Formula & Symmetry & Theory & Formation energy [eV/atom] \\
\hline
CdGa$_{32}$Al$_{3}$N$_{36}$ & P3m1 & DFT-r2SCAN & -0.7 \\
Y$_{3}$Si$_{2}$ & Cmmm & DFT-r2SCAN & -0.7 \\
Bi$_{2}$OSe$_{2}$ & P4/nmm & r²SCAN+D4 & -0.7 \\
Ba$_{2}$(PO$_{4}$)I & Pbca & r²SCAN+rVV10 & -3.0 \\
Pr$_{2}$O$_{2}$Te & I4/mmm & DFT-r2SCAN & -3.1 \\
LiTi$_{5}$Sb$_{3}$ & P6$_{3}$/mcm & DFT-r2SCAN & -0.5 \\
CrMoO6 & P21/c & r²SCAN+rVV10 & -1.9 \\
KCa6O6(O2) & P-1 & DFT-r2SCAN & -2.7 \\